Calculations on CoPt7 (I4/mmm) (+1.6% biaxial strain in the (001) plane, other dimensions held) with PBEsol yield a DOS near EF (about ±0.2 eV) of 1.439 states/eV per atom, a spin polarization around the Fermi energy of -24.52 %, a largest local magnetic moment (spin contribution) of 2.072 Bohr magnetons and an average of the two in-plane principal stresses (tension taken as positive) of 8.861 GPa. Calculations on C4H12CuN2O4 (No. 14) (P = 0.5 GPa) with PBEsol+U+SOC yield a calculated bandgap of 2.03 eV. With HSE06, we obtain for MgSnAs2O8 (C2/m) a calculated direct band gap of 3.709 eV. With rev-vdW-DF2, we obtain for W3As4 (I4/mmm) (on the lattice of W3Si4) a DOS near EF (about ±0.2 eV) of 0.466 states/eV per atom. Calculations on BeO (P42/mnm) (+1% biaxial strain in the (001) plane) with r²SCAN yield an E(ε) − E(0) of 1.619 meV per atom and an average of the two in-plane principal stresses (tension taken as positive) of 4.222 GPa. Calculations on CoAsS (Pmn21) (started as P21) with revTPSS yield a DOS near EF (about ±0.2 eV) of 0.069 states/eV per atom. Calculations on Zr6C2N (No. 162) with HSE06 yield a calculated bandgap of 0.00 eV. With HSE06, we obtain for Pd3Al (No. 225) (remark: doubtful: it includes the strain energy of another functional's geometry) a relative total energy (Pm-3m phase taken as zero) of 0.58 meV per atom. Calculations on MnFe3 (R-3m) (+2.4% uniaxial strain along [0001]) with PBEsol yield a strain averaged over the two transverse directions of -0.595 %. Calculations on RbBrCl2 (No. 166) with PBEsol yield a minimum optical phonon frequency ω_min at the Γ point (imaginary modes negative) of 53.87 cm⁻¹, a ⟨ε∞⟩ of 3.396, a zero-frequency electronic refractive index (directional average) of 1.843 and a ne − no of 0.591. With PET-OMat-S (machine-learned potential), we obtain for BaPdBN (No. 129) a G_Hill of 36.00 GPa, a VRH-averaged elastic modulus E of 95.62 GPa, an elastic stiffness constant C11 of 142.8 GPa, an elastic stiffness constant C12 of 80.28 GPa, an elastic stiffness constant C13 of 63.82 GPa and an elastic stiffness constant C33 of 134.6 GPa. Calculations on Mg3Sn4GeO8 (Pm) with LDA yield an average electron effective mass of 0.51 m0. Calculations on Fe2Co5Ni (I4/mmm) (-3% uniaxial strain along [001]) with PBEsol yield a total magnetic moment per atom of 1.67 μB/atom. Calculations on ReMn2Ga (No. 225) with PBEsol yield a formation energy of -0.06 eV atom⁻¹. With rev-vdW-DF2, we obtain for Ga6Al2Se5S3 (P3m1) (+1.5% biaxial strain in the (0001) plane) a direction-averaged hole mass mh (harmonic mean) of 0.334 m0, an E(ε) − E(0) of 3.551 meV per atom and an average of the two in-plane principal stresses (tension taken as positive) of 1.652 GPa. Calculations on WTiSn2Se8 (No. 12) (under biaxial strain of +1% in the (001) plane, other dimensions fixed) with r²SCAN yield a mean NN distance of 2.584 Å, a minimum first-shell distance around Sn of 2.755 Å and a maximum first-shell bond length around tin of 2.765 Å. With r²SCAN+rVV10, we obtain for Sc6O (P-31m) a DOS near EF (about ±0.2 eV) of 1.434 states/eV per atom. With r²SCAN, we obtain for KLaTi2O6 (No. 12) a length of lattice vector a of 11.40 Å, a b-axis lattice constant of 5.418 Å, a c-axis lattice parameter of 5.901 Å, a crystallographic density Dx of 3.627 g/cm^3, a mean NN distance of 1.986 Å and a ∠(a, c) of the conventional cell of 111.8 deg. With optPBE-vdW, we obtain for Cu2InBSe4 (No. 39) (remark: doubtful: it includes the strain energy of another functional's geometry) a relative energy E_rel (reference: I-4 ordering) of 26.86 meV per atom. Calculations on Hf6N6TeS2 (No. 162) with HSE06 yield a cell volume per atom of 15.0 Å³/atom. With HSE06, we obtain for HfIrSi (P-62m) (remark: doubtful: it includes the strain energy of another functional's geometry) a formation energy of -1.24 eV atom⁻¹. With GW (G0W0@r²SCAN), we obtain for Cs6H4ClF (C2/m) a calculated bandgap of 5.13 eV. With r²SCAN, we obtain for Fe12Mn3Ni (No. 221) a DOS near EF (about ±0.4 eV) of 0.721 states/eV per atom, a spin polarization around the Fermi energy of -59.48 % and a largest local magnetic moment (spin contribution) of 3.493 Bohr magnetons. Calculations on SrTl2Se2O8 (No. 166) with PBEsol yield a minimum optical phonon frequency ω_min at the Γ point (imaginary modes negative) of -63.08 cm⁻¹, a ⟨ε∞⟩ of 3.852, a zero-frequency electronic refractive index (directional average) of 1.963 and a ne − no of 0.057.